Crystal  Case  Method  Remark  Equilibrium charge state with EF = E_VBM of Si₀.₇₅Ge₀.₂₅ [e]  Thermodynamically stable charge state at EF = E_CBM in Si₀.₇₅Ge₀.₂₅ [e]
interstitial H near the interface of pseudomorphic Si0.75Ge0.25 on Si(001)  1.3 Å into the Si0.75Ge0.25 from interface 1, bonded to 2 Si at charge +1, bonded to 1 Si at charge -1  DFT-r2SCAN  one site in one model; shallow levels aren't counted; its depth differs with its charge  1  -1
a Si dangling bond (backed by two Ge and one Si) with B in place of the Si near the interface of HfO2/SiO2 on Si0.75Ge0.25(001) strained to Si  0.6 Å into the Si0.75Ge0.25 from interface 4, the lower (001) face of Si0.75Ge0.25 against SiO2  TASK  one site in one model; shallow levels aren't counted  0.00  -1
unsaturated bond on a Si atom bonded to three O atoms, close to the interface of SiO₂ on Si₀.₇₅Ge₀.₂₅(110) strained to match Si  4.3 Å into the amorphous SiO2 from interface 2  DFT-r2SCAN  one site in one model; shallow levels aren't counted  1  0.00